Simulation summary

Task: estimate the r2SCAN+rVV10 result for Im-3m Na(110) on Ia-3 Gd2O3(110).
Answer: shortest interatomic distance across the interface 2.21 Å and potential step due to the interface dipole 1.46 eV

Task: estimate the r2SCAN result for largely disordered IrZr on amorphous ZrO2 with 7 O/nm² between them (remark: a learned potential made the glass).
Answer: vacuum work function of the electrode cleaved from the insulator 4.273 eV